Computed values

Within MACE-MPA-0 (machine-learned potential), MnCo2NiB4 (space group Pm) is found to have a cell volume per atom of 7.9 Å³ per atom.

An atomically thin sheet of V2O5 (divanadium pentoxide) was studied in PBE, where its ionization energy equals 8.77 eV.

monoclinic Hf3 Pt1 Si4 (space group Pm) was studied in PBEsol, where its density of states within about 0.2 eV of the Fermi energy equals 0.342 states/eV per atom.

cubic Al1 In1 O3 (space group Pm-3m) (using the LaAlO3 cell parameters) was studied in PW91, where its density of states within about 0.2 eV of the Fermi energy equals 0.277 states/eV per atom.

trigonal ordered AlAs0.5Sb0.5 (space group P3m1) was studied in PBEsol, where its theoretical Eg (direct) equals 0.376 eV.

Within GW (G0W0 from PBE), antifluorite dilithium telluride (space group Fm-3m) is found to have a theoretical band gap of 3.73 eV.

Within PBEsol, tetragonal O6 Pb1 Sr1 Ti2 (space group P4mm) is found to have a heat of formation of -2.84 eV/atom.

rhombohedral CeO (cerium monoxide) (space group R3m) (at 6 GPa) was studied in PBE+D3(BJ) (remark: not the ground state), where its magnetic moment per atom equals 0.07 μB per atom.

rhombohedral Bi1 O3 Ru1 (space group R3m) was studied in PBE, where its magnetic moment per atom equals 0.18 μB per atom.

Within PBEsol, trigonal As2 Mn1 V1 (space group P-3m1) is found to have a density of states within about 0.2 eV of the Fermi energy of 0.781 states/eV per atom, an average band velocity magnitude at EF of 2.662 10⁵ m/s, a DOS spin polarization near EF of -16.73 % and a maximum atom-resolved spin moment of 2.369 μB.

Within r2SCAN, AlVAs2Br2 (space group I-4m2) (+2% biaxial strain in the (001) plane) (remark: doubtful) is found to have a theoretical band gap of 0.00 eV.

Within PET-OMAD-S (machine-learned potential), tetragonal C3 Si1 (space group P-4m2) is found to have a modulus of rigidity (Hill average) of 244.2 GPa, a Hill Young's modulus EH of 563.5 GPa, a c11 of 618.0 GPa, a c12 of 7.25 GPa, a c13 of 132.4 GPa and a c33 of 685.6 GPa.